First-principles data

[HSE06] ordered Mg₀.₆Hg₀.₄O (C2/m): calculated smallest direct gap = 1.173 eV
[MN12-SX] HfAuIn (F-43m): calculated smallest direct gap = 1.323 eV
[HSE06] Rb2SnH6 (P-3m1): calculated smallest direct gap = 2.292 eV, hole mass (harmonic mean over directions) = 0.899 m_e, shear modulus (Hill average) = 9.97 GPa, Young's modulus (Hill average) = 24.54 GPa, elastic constant C11 = 37.77 GPa, elastic constant C12 = 10.08 GPa
[GW (G0W0 from r2SCAN)] RbAuS (Cmcm): calculated smallest direct gap = 3.487 eV
[TASK] ordered AlP₀.₅As₀.₅ (R3m), +0.75% biaxial strain parallel to (0001): calculated smallest direct gap = 3.270 eV
[LAK] Ba4Si3O10 (I4/mmm): calculated smallest direct gap = 3.357 eV
[MS2] K₂CsI₂Br (Immm): calculated smallest direct gap = 4.387 eV
[r²SCAN] Ca₂Al₂Se₅ (P3̄m1): calculated smallest direct gap = 1.344 eV
[HSE06] Rb₂CaCl₂I₂ (I4/mmm), +1% biaxial strain parallel to (001): calculated smallest direct gap = 5.139 eV
[HSE06] Ba₂SrGa₂AsP₃ (Cm): calculated smallest direct gap = 0.661 eV
[r2SCAN+D3(BJ)] NaLuAs₂O₇ (C2): calculated smallest direct gap = 4.412 eV
[HSEsol] LiH2N (P-421m): calculated smallest direct gap = 5.083 eV
[TASK] 27R-SiC (R3m), -1.6% biaxial strain in the (0001) plane: calculated smallest direct gap = 3.947 eV [experiment: unstrained SiC (cubic, F-43m): smallest direct gap 6.0 eV (300 K)]
[HSE06] Mg₂SnPbS₂Se₂ (Cm), uniaxial strain ε = -2% along [001]: calculated smallest direct gap = 1.968 eV
[HSE06] chalcopyrite magnesium germanium phosphide, uniaxial strain ε = +0.8% along [001]: calculated smallest direct gap = 2.185 eV [experiment: unstrained MgGeP2 (sphalerite, F-43m): band gap 2.0 eV]
[r2SCAN0] NaLiMg₂I₆ (Cm): calculated smallest direct gap = 5.383 eV